Computed values

Within r²SCAN, Rh2Ir (space group Cmcm, orthorhombic) is found to have a shear modulus of 187 GPa and a Young's modulus of 467 GPa.
Within r2SCAN+rVV10, PtCoO2(01-12) [R-3m]/Cu2ZnSiS4(010) [Pmn2_1] (remark: this method failed a lab check: work of separation) is found to have a work of separation of 1.15 J/m².
the ZrGeO4(001) [I4_1/a]/ScAlO3(100) [Pnma] heterojunction was studied in r2SCAN+rVV10 with HSE06 band edges, where its valence offset (film less substrate) equals -0.742 eV and its conduction offset (film less substrate) equals -1.46 eV.
Within r2SCAN+rVV10 with HSE06 band edges, the RbHgF3(110) [Pm-3m]/CuGaSe2(110) [I-42d] heterojunction is found to have a valence offset (film less substrate) of -1.56 eV and a conduction offset (film less substrate) of -0.698 eV.